| Crystal | Case | Functional | Distance between the central Ga and the leaving P [Å] | Unsigned wavenumber of the imaginary mode [cm⁻¹] | Forming Ga–O bond distance [Å] | Bond angle between the attacking and departing groups [°] |
|---|---|---|---|---|---|---|
| first transition state (TS1) along the pathway by which H3PO4 breaks the Ga–P bond of Ga(OH)2(H2O)-PH2 (a cluster representing GaP) in water | 6 further explicit waters, etchant at 1 mol/L, a path on which the metal first binds the new group; at this point: Ga-O forms | B3LYP-D4/C-PCM | 2.321 | 44 | 2.673 | 80 |